DFT results

compound & symmetry & theory & volume [Å³/atom] \\
\hline
YPtGe$_2$ & Cmcm & r2SCAN meta-GGA & 19.6 \\
Sc$_2$Ru$_5$GaB$_2$ & P4/mbm & r2SCAN meta-GGA & 13.1 \\
CrMn$_2$AsN & I$\bar{4}$2m & r2SCAN meta-GGA & 13.3 \\
CsRbMoSeS$_2$ & C2/m & r2SCAN+rVV10 & 33.1 \\
NaRaH3 & Pm-3m & r2SCAN meta-GGA & 16.3 \\
Pb$_2$ZnNpS$_5$ & Cmc2$_1$ & r2SCAN meta-GGA & 24.3 \\
Cs$_2$CaVCl$_6$ & Fm$\bar{3}$m & r2SCAN+U+rVV10 & 27.9 \\
Gd$_2$O$_2$(CO$_3$) & Ama2 & r2SCAN meta-GGA & 12.7 \\
TiVW$_2$ & F$\bar{4}$3m & r2SCAN meta-GGA & 15.5 \\
Mn3Sn5Br16 & Cm & r2SCAN+U+rVV10 & 32.3 \\
LaPuZn$_2$Sb$_2$O$_2$ & P4mm & r2SCAN meta-GGA & 21.0 \\
La$_3$Y$_4$Te$_8$ & C2/m & r2SCAN+rVV10 & 33.0 \\
K$_2$TlCu$_2$Cl$_6$ & C2/m & r2SCAN+U+rVV10 & 28.3 \\
K$_3$Cu$_2$MnCl$_9$ & P$\bar{3}$m1 & r2SCAN+U & 23.1 \\
CaThSi$_2$O$_7$ & C2 & r2SCAN meta-GGA & 13.8 \\
Sr$_7$Ge$_3$ & P6$_3$mc & r2SCAN meta-GGA & 38.4 \\
Co$_5$AuS$_8$ & F$\bar{4}$3m & r2SCAN meta-GGA & 15.6 \\
Ti$_2$FeB$_2$ & Cmmm & r2SCAN meta-GGA & 10.4 \\
HfS$_2$I$_2$ & C2/m & r2SCAN+rVV10 & 31.0 \\
CoRhS$_4$ & P2$_1$/c & r2SCAN meta-GGA & 15.0 \\
Sc$_2$AgZn$_6$ & P6/mmm & r2SCAN meta-GGA & 16.5 \\
ordered Sn$_{0.5}$Ge$_{0.5}$P & Ima2 & r2SCAN meta-GGA & 20.2 \\
Ba$_2$Ag$_7$In & P$\bar{4}$m2 & r2SCAN meta-GGA & 25.4 \\
La$_2$InGa$_4$Al$_3$ & P$\bar{4}$m2 & r2SCAN meta-GGA & 21.5 \\